ScLaNa<sub>2</sub>SeS<sub>3</sub> (space group Pm) by PBEsol → bulk modulus B<sub>0</sub> 45 GPa
SnMgAsP (space group I2<sub>1</sub>2<sub>1</sub>2<sub>1</sub>) by PBEsol → polycrystalline shear wave velocity 2.438 km s⁻¹, Debye temperature from elastic wave velocities 273.8 K
AlNaAsH (space group P6<sub>3</sub>mc), at 6 GPa by PBE0 → softest optical mode frequency at q = 0 (negative if unstable) 78.22 cm-1
PdAuSrSi<sub>2</sub> (space group I-4m2) by r2SCAN → average DOS within approximately ±0.2 eV of the Fermi level 0.419 states/eV per atom, Drude ħω_p (rms average over x, y and z) 5.365 eV, ab-plane unscreened plasma frequency 5.078 eV, bare c-axis plasma frequency ω<sub>p</sub>,c 5.897 eV, orientationally averaged ρλ figure of merit 12.88 10⁻¹⁶ Ω m², basal-plane ρλ 14.13 10⁻¹⁶ Ω m²
CaO<sub>2</sub> (space group Pa-3) by r2SCAN (remark: without LO-TO splitting) → highest Γ-point phonon frequency 893 cm-1
Ca<sub>4</sub>PCl<sub>5</sub> (space group C2/m) by optB88-vdW (remark: doubtful: it includes the strain energy of another functional's geometry) → heat of formation -2.4 eV per atom
Bi<sub>2</sub>SnAu<sub>3</sub> (space group I4/mmm) by LDA → calculated band gap 0.0 eV
Bi<sub>3</sub>Ni<sub>2</sub>Fe<sub>2</sub>Zr<sub>4</sub>Sb (space group C2) by HSE06 → calculated band gap 0.9 eV